Calculated properties

Formula & Symmetry & Case & Theory & Remark & Result \\
\hline
Sc2Pt5Zn (100) & Pbam & t_film = 11.1 Å & HSE06 hybrid DFT & - & density of states within about 0.2 eV of the Fermi level 0.232 states/eV per atom \\
ScPd3Au3 & R-3 & (10-11) surface, 11.8 Å film & r2SCAN+SOC & - & density of states within about 0.2 eV of the Fermi level 0.419 states/eV per atom \\
MgLa2Al (110) & Fm-3m & t_film = 8.1 Å & HSE12s & doubtful & density of states within about 0.2 eV of the Fermi level 0.793 states/eV per atom \\
Hf3WC4 (010) & C2/m & t_film = 4.8 Å & r2SCAN meta-GGA & - & density of states within about 0.2 eV of the Fermi level 0.338 states/eV per atom \\
MgLaAgIn & F-43m & (110) surface, 7.7 Å film & optB86b-vdW & - & density of states within about 0.2 eV of the Fermi level 0.603 states/eV per atom \\
BaZrIr (100) & P4/nmm & t_film = 7.0 Å & HSE06 hybrid DFT & - & density of states within about 0.2 eV of the Fermi level 1.054 states/eV per atom \\
CrIr2Rh & Ama2 & - & DFT-LDA & - & density of states within about 0.2 eV of the Fermi level 0.944 states/eV per atom; spin polarisation near the Fermi level 12.53 %; largest spin moment on one atom 0.323 μB \\
Au8Sb & - & thin film exposing the (110) face, approximately 13 Å thick, with Pd on the outermost Au sites & DFT (PBEsol) & - & density of states within about 0.2 eV of the Fermi level 0.380 states/eV per atom \\
FeIr2Pt & - & thin film exposing the (100) face, approximately 8 Å thick, with Ru on the outermost Fe sites & DFT (PBEsol) & - & density of states within about 0.2 eV of the Fermi level 1.274 states/eV per atom; spin polarisation near the Fermi level -9.27 %; largest spin moment on one atom 2.712 μB \\
ZrMnPt2 & - & thin film exposing the (100) face, approximately 8 Å thick, with Fe on the outermost Mn sites & DFT (PBEsol) & - & density of states within about 0.2 eV of the Fermi level 0.905 states/eV per atom; spin polarisation near the Fermi level -29.01 %; largest spin moment on one atom 3.423 μB \\
Zr3Te & P4/mmm & - & DFT (PBEsol) & - & density of states within about 0.2 eV of the Fermi level 0.824 states/eV per atom; mean Fermi velocity 3.466 10⁵ m/s; shear modulus (Hill average) 55.76 GPa; Young's modulus (Hill average) 143.0 GPa; elastic constant C11 166.8 GPa; elastic constant C12 103.4 GPa \\
BaPt2As2 (100) & I4/mmm & t_film = 8.9 Å & r2SCAN+SOC & doubtful & density of states within about 0.2 eV of the Fermi level 0.303 states/eV per atom \\